Ta(CH3O)5(NH3)* → Ta(CH3O)4(NH3)* + CH3O* on the N-terminated ε-TaN(10-11) surface by harmonic transition-state theory on rev-vdW-DF2 (remark: this method missed its lab check on barriers; the barrier may be too low, as DFT didn't follow the whole path) => log10(k_f/s⁻¹) at 200 °C 12.9, log10(k_f/s⁻¹) at 300 °C 12.9, log10(k_f/s⁻¹) at 400 °C 12.9, lg(k_rev/s⁻¹) at 300 °C, site-normalised, unit coverages -1.0
4H-silicon carbide, pair made of a Cl dopant on a C site and a B dopant on a Si site (Cl(C)–B(Si)), 4H polytype, charge +1, spin 1/2, on the hexagonal site of C and the quasi-cubic site of Si, about C1 symmetry, nucleus: Si with 3 C at 1.83 Å, 1 Cl at 2.48 Å and 3 Si at 2.64 Å, with the most spin by hybrid DFT (HSE06) => local spin population from Voronoi analysis 0.320 electrons, s-projected spin magnetization within the atom's PAW sphere 0.014 electrons, net p-electron spin within the atom's projector augmented-wave sphere 0.137 electrons, atomic d spin population ρ_d (PAW sphere) 0.014 electrons
pristine Ir(100), recoil ejection of Ir from the surface, kick along the outward normal to the Ir atom, which has 8 Ir-Ir bonds to the surface and is outermost, 1.18 nm² cell at 0 K by PBEsol on r2SCAN geometries (remark: the same calculation in r2SCAN missed its lab check on differences between elements' cohesive energies) => rigid dissociation energy for loss of neutral Ir (no atoms relaxed) 9.45 eV
the reaction Cu(C2H5)* + H* → Cu* + C2H6* on Al/Cu-terminated η2-CuAl(001) (axes b < c < a) by harmonic transition-state theory on r2SCAN+rVV10//rev-vdW-DF2 (remark: the same calculation in rev-vdW-DF2 missed its lab check on barriers) => lg(k_rev/s⁻¹) at 300 °C, site-normalised, unit coverages 5.7
alpha-aluminium oxide (R-3c), pair made of a Mg dopant on an Al site and a C dopant on an Al site (Mg(Al)–C(Al)), charge +2, spin 1, about C1 symmetry, nucleus: Mg with 6 O at 1.94 to 2.25 Å, part of the defect, 1.97 Å from the atom with the most spin by DD-PBE0 on HSE06 geometries (remark: the isotropic part lacks core polarization) => ²⁵Mg isotropic hyperfine coupling constant 1.28 MHz, ²⁵Mg axial hyperfine parameter b (A∥ = a + 2b) -0.18 MHz
germanium dangling bond with two Ge neighbors and one O neighbor, near the interface between Ge(001) and GeO2, 0.9 Å into the Ge from interface 1, total charge 0, reaction: among the atoms of Ge-H + HCl, a step that breaks Ge-H and O-H and forms Ge-Cl and H-H by RPBE + transition-state theory with a kT/h prefactor (remark: one path at one site in one model; a more direct path may be much lower; not checked against measurements) => log10 of the zero-point-energy-corrected forward reaction frequency in Hz (s⁻¹) at 125 °C 0.1, log10 of the zero-point-energy-corrected forward reaction frequency in Hz (s⁻¹) at 400 °C 5.5
Ag segregated to the Σ3 (111)[1-10] symmetric tilt GB in body-centred cubic W, 1.44 solute atoms per nm² by DFT (r2SCAN) (remark: this method missed its lab check) => lowest segregation energy E_seg,min with respect to the most stable solute site in bulk W (negative if bound) -1.44 eV
perovskite SrTiO3 with 4 Ba for Sr in 8 formula units, one quasi-random cell, (110) film clamped to the lattice of SrRuO3, space group Ama2 by r2SCAN+rVV10 (remark: not checked against measurements; functionals give different space groups; for one orientation of the dopants) => largest O displacement magnitude u_max from ideal positions 0.05 Å
Ag diffusion along the coincidence interface of Ru(0001) with Ti-terminated TiN(111), matched at 16:13 surface cells, rotated by 13.9°, TiN strained by 0.3% and 0.3% by DFT (r2SCAN) (remark: this method missed its lab check; an idealized interface) => energy of substitutional Ag above the most favourable Ag configuration there 0.00 eV, relative stability of the Ag_Ru–V_Ru pair (energy above the most stable Ag state there) 1.40 eV
amorphous tin zinc oxide (Sn:Zn = 2:1 in atomic ratio) with interstitial hydrogen, mean over sites by HSE06 (relaxed in HSE06) (remark: a learned potential made the glass; not checked against measurements) => minimum activation energy for a single proton jump to another O, charge state +1 0.62 eV
hexagonal VN (vanadium mononitride) (P-6m2), interstitial Ta (Ta(i)) by optB86b-vdW on r2SCAN geometries (remark: not checked against measurements; it pushes an atom of V off its site) => solution energy of Ta relative to bulk Ta 9.49 eV
reaction Ni(CH2CHCH2)(Cp)* → Ni(Cp)* + CH2CHCH2* on Ni-terminated δ-Ni2Si(100) (axes b < a < c) precovered with 7.6 H per nm², 1.05 nm² cell by r2SCAN+rVV10//rev-vdW-DF2 (remark: the same calculation in rev-vdW-DF2 missed its lab check on clean surfaces' barriers; the layer rearranges into a higher form than its reference, and a lower one may exist; an adsorbate's ring lies on the surface, and has nearly left its metal; close to its periodic image, so may depend on the cell's size; a lower path may have been missed; only an estimate, as no saddle converged) => E_a from the adsorbed reactant 0.69 eV
isolated ZnO(0001) slab of 10 cation planes built from the P6_3mc wurtzite phase, 2×2 cell, with 2 × (F⁻ added on the positive face and H⁺ added on the negative face) per 36 Å² cell by one-shot HSE06 on r2SCAN+rVV10 orbitals and geometries (remark: not checked against measurements) => E_surf (mean of both faces, relative to the crystal and free HF at 0 K) 0.27 J m-2, ΔE vs. bulk WZ (P63mc) + free HF at 0 K 30.0 meV per cation
gaseous GeH2(iPr), name: dihydrido(isopropyl)germanium by G0W0@ωB97X-D3(BJ)//ωB97X-D3(BJ) (remark: not checked against measurements) => BE of occupied level 1 (levels counted from the highest, degeneracies grouped) 8.1 eV, BE of occupied level 2 (levels counted from the highest, degeneracies grouped) 10.3 eV, BE of occupied level 3 (levels counted from the highest, degeneracies grouped) 10.6 eV, BE of occupied level 4 (levels counted from the highest, degeneracies grouped) 11.7 eV, BE of occupied level 5 (levels counted from the highest, degeneracies grouped) 12.0 eV, BE of occupied level 6 (levels counted from the highest, degeneracies grouped) 12.5 eV
gaseous ICN, name: cyanogen iodide by G0W0@ωB97X-D3(BJ)//ωB97X-D3(BJ) => BE of occupied level 1 (levels counted from the highest, degeneracies grouped) 11.1 eV, BE of occupied level 2 (levels counted from the highest, degeneracies grouped) 13.5 eV, BE of occupied level 3 (levels counted from the highest, degeneracies grouped) 13.8 eV, BE of occupied level 4 (levels counted from the highest, degeneracies grouped) 16.9 eV
Si substituting for Al at the coincidence interface of Al3Sc(111) with Si-terminated 3C-SiC(111), substituting for Al 1.3 Å from the interface plane, one solute atom per 1.16 nm², matched at 4:13 surface cells, rotated by 13.9°, SiC strained by 4.1% and 4.1% by DFT (r2SCAN) (remark: not checked against measurements; an idealized interface, with no sites tried inside the SiC) => ΔE_seg from a substitutional site in bulk Al3Sc (negative = attractive) -0.43 eV